DFT results

trigonal Ir2SrO6 (P-31m) / PBEsol / D(E) averaged from about 0.4 eV below to about 0.4 eV above EF 0.673 states/eV per atom / electron spin polarization in an energy window around EF 5.69 % / highest spin moment of any atom 0.344 Bohr magnetons
Hf4MoPd (P4/mmm), (110) surface, 11.7 Å film / PBEsol / work function Φ 4.27 eV
monoclinic AgPd8Fe2 (C2/m) / EAM (force field) / B0 185 GPa
Pt2B (P63/mmc), Cl substituting for B, 1 in 8 / PET-MAD-S 1.6 (machine-learned potential) / substitutional energy 3.79 eV
GaY2Si2, (100) thin film, ca. 8 Å thick, in the ordered crystal's own setting / r2SCAN / work function Φ 3.53 eV
tetragonal AgAuMg2 (P4/mmm), copper substituting for magnesium, substituted fraction x = 1/16 / PET-OMat-S (machine-learned potential) / substitutional energy 0.91 eV
Al2Ni, (100) thin film, film thickness ca. 8 Å, Miller indices {100} in the underlying tetragonal lattice, In substitution at the outermost Al positions / HLE17 (remark: doubtful) / D(E) averaged from about 0.2 eV below to about 0.2 eV above EF 0.369 states/eV per atom
tetragonal Al2HgPo4 (I-4), tellurium substituting for polonium, substituted fraction x = 1/20 / r2SCAN+D4 (remark: doubtful: it includes the strain energy of another functional's geometry) / substitutional energy -0.38 eV
monoclinic NiCu4Co3 (Pm) / PBEsol / avg. distance from Ni to its 12 NNs 2.481 angstrom / avg. distance from Cu to its 12 NNs 2.490 angstrom
orthorhombic Ru2TaTi (Cmmm), neutral ruthenium-site vacancy (8-fold site), 24-site supercell / r2SCAN / mean radial displacement of the defect's first coordination shell (positive outward) -0.071 angstrom / max. displacement of host atoms 0.095 angstrom
orthorhombic TiHf2GeO8 (Pmmm), indium substituting for titanium, substituted fraction x = 1/4 / HSE06 (remark: doubtful: it includes the strain energy of another functional's geometry) / substitutional energy 7.70 eV
Ti2Nb3N5 (I4/mmm), (110) surface, 6.5 Å film / PBEsol / D(E) averaged from about 0.2 eV below to about 0.2 eV above EF 0.610 states/eV per atom
tetragonal ZnIr2Sc3 (P4/mmm), (101) surface plane, film 6.1 angstroms in thickness / r2SCAN+D3(BJ)-ATM / work function Φ 3.54 eV
rhombohedral CuCoLa2O6 (R-3), neutral cobalt antisite on the copper site, 40-site supercell / PBEsol / D(E) averaged from about 0.4 eV below to about 0.4 eV above EF 0.574 states/eV per atom / electron spin polarization in an energy window around EF -70.01 %
triclinic SnCu2Pd6Sr4Sb7 (P1), near configuration / r2SCAN (remark: doubtful: the cells may differ in a second way, such as a distortion that only some of them made, so their differences needn't come from the stated change) / pair interaction energy E_int (negative values indicate attraction) -0.071 eV
Pb3SnS4 (C2/m) / HSE06 / calculated E_gap 0.54 eV